When the hafnium carbide Hf8C5 (R-3m) is calculated with r2SCAN, Reuss's bound at 300 K, the Reuss bulk modulus at 300 K by r2SCAN is 172.7 GPa.

We ran r2SCAN, Reuss's bound at 300 K on ordered Mg0.8Zn0.2Se (R3m) and found that its Reuss bulk modulus at 300 K by r2SCAN is 50.7 GPa.

When zinc-blende CdTe (F-43m) is calculated with r2SCAN+rVV10, Reuss's bound at 300 K, the Reuss bulk modulus at 300 K by r2SCAN is 42.0 GPa. In experiments on it, the bulk modulus is 44.5 GPa (zincblende).

We ran r2SCAN, Reuss's bound at 300 K on the cesium lithium titanium oxide Cs2Li2TiO4 (P-1) and found that its Reuss bulk modulus at 300 K by r2SCAN is 33.2 GPa.